crystal & space group & method & result \\
\hline
K2La2O(BO3)2 & P21/c & r²SCAN & electron m* at 15° relative to the c axis 1.1 m₀; effective electron mass in the b direction 1.2 m₀; conduction-band effective mass 15° off the bc-plane normal 1.5 m₀ \\
BiCa2O5Zn & Cmc21, orthorhombic & r²SCAN & m_e* along c 1.1 m₀; m_e* along a 1.2 m₀; effective electron mass in the b direction 3.7 m₀ \\
GaO4VZn & C2/m, monoclinic & r2SCAN+U & effective electron mass in the b direction 2.1 m₀; electron m* at 7° relative to the c axis 3.8 m₀; conduction-band effective mass 7° off the bc-plane normal 28 m₀ \\
BO2SeY & Cmc21, orthorhombic & r²SCAN & m_e* along a 0.90 m₀; m_e* along c 1.5 m₀; effective electron mass in the b direction 1.6 m₀ \\